Calculated properties

Q: What does r2SCAN give for monoclinic Ti₁₆CoSi₃₁ in C2, monoclinic?
A: The K0 is 147 GPa.

Task: estimate the r2SCAN+rVV10 result for rhombohedral WPd₄ in R3̄m, rhombohedral.
Answer: K0 220 GPa

Q: What does r2SCAN+rVV10 give for ThCu4Al8 in I4/mmm?
A: The K0 is 117 GPa.

Task: estimate the r2SCAN+rVV10 result for trigonal silicon monotelluride in P3̄m1, trigonal.
Answer: K0 33 GPa

Q: What does r2SCAN give for monoclinic CaY₂BeO₅ in P2₁/c, monoclinic?
A: The K0 is 94 GPa.

Q: What does r2SCAN+rVV10 give for AgScSe2 in P-3m1?
A: The K0 is 73 GPa.

Q: What does r2SCAN+rVV10 give for hexagonal Zr₅Sn₃O in P6₃/mcm, hexagonal?
A: The K0 is 133 GPa.

Q: What does r2SCAN give for Heusler Co2NbAl in Fm-3m?
A: The K0 is 201 GPa.

Q: What does r2SCAN give for monoclinic Bi₄Mn₃ScO₁₂ in C2, monoclinic?
A: The K0 is 99 GPa.

Task: estimate the r2SCAN+rVV10 result for cubic Li₆CaCl₈ in Fm3̄m, cubic.
Answer: K0 31 GPa

Task: estimate the r2SCAN result for rhombohedral Sc₅C in R3̄m, rhombohedral.
Answer: K0 68 GPa

Task: estimate the r2SCAN result for orthorhombic Y₄IrSi₃ in Pmm2, orthorhombic.
Answer: K0 95 GPa

Q: What does r2SCAN give for rhombohedral Fe₃Si₂ in R3̄m, rhombohedral?
A: The K0 is 157 GPa.

Q: What does r2SCAN give for triclinic PrBi₇Zr₆O₂₄ in P1, triclinic?
A: The K0 is 76 GPa.

Task: estimate the r2SCAN result for Sr8Fe8O23 in I4/mmm.
Answer: K0 159 GPa

Q: What does r2SCAN give for hexagonal GaAlTe₂ in P6̄m2, hexagonal?
A: The K0 is 18 GPa.

Task: estimate the r2SCAN result for corundum-type Mg₄Ta₂O₉ in P3̄c1, trigonal.
Answer: K0 163 GPa

Task: estimate the r2SCAN result for Zr5Si2Bi2 in Cmce.
Answer: K0 108 GPa

Q: What does r2SCAN give for trigonal manganese hexacyanoosmate(II) in P3̄1m, trigonal?
A: The K0 is 70 GPa.

Task: estimate the r2SCAN result for monoclinic Fe₄Rh₃ in C2/m, monoclinic.
Answer: K0 200 GPa

Q: What does r2SCAN give for monoclinic CaMgF₄ in P2₁/c, monoclinic?
A: The K0 is 80 GPa.

Q: What does r2SCAN give for orthorhombic Y₆Mg₅Sn in Cmmm, orthorhombic?
A: The K0 is 48 GPa.

Q: What does r2SCAN give for orthorhombic CsUSbO₆ in Imma, orthorhombic?
A: The K0 is 96 GPa.

Q: What does r2SCAN give for orthorhombic BaPtCuAl₅ in Imm2, orthorhombic?
A: The K0 is 78 GPa.